Calculated properties

Calculations on the copper iron sulfide Cu₃FeS₄ (P3m1, No. 156) with r²SCAN yield a ρ_calc of 4.55 g/cm3, a formation energy ΔEcp relative to the most competing phases of 68 meV atom⁻¹, a cohesive energy (E_coh) of 3.87 eV atom⁻¹ and a DOS(EF) of 0.25 per eV per atom. When Cu3FeS4 (idaite) is measured, the density is 4.2 g/cm³ (specific gravity). With r²SCAN, we obtain for the Nb-Co-Ga compound Nb₂CoGa₃ (P6₃/mmc, No. 194) a ρ_calc of 8.63 g/cm3, a formation energy ΔEcp relative to the most competing phases of -11 meV atom⁻¹, a cohesive energy (E_coh) of 4.74 eV atom⁻¹ and a DOS(EF) of 0.44 per eV per atom. With r²SCAN, we obtain for the V-Co compound V₃Co (Fm3̄m, No. 225) a ρ_calc of 7.09 g/cm3, a formation energy ΔEcp relative to the most competing phases of 93 meV atom⁻¹, a cohesive energy (E_coh) of 4.75 eV atom⁻¹ and a DOS(EF) of 0.73 per eV per atom. Calculations on copper chromium selenophosphate (CuCrP₂Se₆) (P2₁/c, No. 14) with r2SCAN+rVV10 yield a ρ_calc of 4.71 g/cm3, a formation energy ΔEcp relative to the most competing phases of -21 meV atom⁻¹ and a cohesive energy (E_coh) of 3.46 eV atom⁻¹. Calculations on the copper beryllium aluminum oxide Cu₈BeAl₇O₁₆ (R3̄m, No. 166) with B3LYP yield a ρ_calc of 4.98 g/cm3 and a formation energy ΔEcp relative to the most competing phases of 68 meV atom⁻¹. Calculations on the indium gallium nitride InGa₂N₃ (Cmc2₁, No. 36) with r²SCAN yield a ρ_calc of 6.50 g/cm3, a formation energy ΔEcp relative to the most competing phases of 12 meV atom⁻¹ and a cohesive energy (E_coh) of 4.20 eV atom⁻¹. Calculations on Ti3TlN (Pm-3m) with r²SCAN yield a ρ_calc of 8.07 g/cm3, a formation energy ΔEcp relative to the most competing phases of 37 meV atom⁻¹, a cohesive energy (E_coh) of 5.05 eV atom⁻¹ and a DOS(EF) of 0.43 per eV per atom. Calculations on Ti4TaN4 (I4/m) with r²SCAN yield a ρ_calc of 7.44 g/cm3, a formation energy ΔEcp relative to the most competing phases of 40 meV atom⁻¹, a cohesive energy (E_coh) of 6.79 eV atom⁻¹ and a DOS(EF) of 0.40 per eV per atom. Calculations on the strontium cadmium antimonide SrCdSb (C2/m, No. 12) with r2SCAN+rVV10 yield a ρ_calc of 5.54 g/cm3, a formation energy ΔEcp relative to the most competing phases of 52 meV atom⁻¹ and a cohesive energy (E_coh) of 2.83 eV atom⁻¹. Calculations on Ce2CdSb4 (P-4m2) with r2SCAN+rVV10 yield a ρ_calc of 7.17 g/cm3, a formation energy ΔEcp relative to the most competing phases of 2 meV atom⁻¹, a cohesive energy (E_coh) of 3.88 eV atom⁻¹ and a DOS(EF) of 0.54 per eV per atom. Calculations on the Ni-Ag-Sn compound NiAgSn₂ (P3̄m1, No. 164) with r2SCAN+rVV10 yield a ρ_calc of 8.60 g/cm3, a formation energy ΔEcp relative to the most competing phases of 36 meV atom⁻¹, a cohesive energy (E_coh) of 3.84 eV atom⁻¹ and a DOS(EF) of 0.37 per eV per atom. Calculations on the potassium barium tin telluride K₂BaSnTe₄ (I4̄2m, No. 121) with r2SCAN+rVV10 yield a ρ_calc of 4.75 g/cm3, a formation energy ΔEcp relative to the most competing phases of 3 meV atom⁻¹ and a cohesive energy (E_coh) of 3.33 eV atom⁻¹. Experiment gives K2BaSnTe4 (cubic) a density of 4.745 g/cm³ (single crystal, calculated from X-ray cell).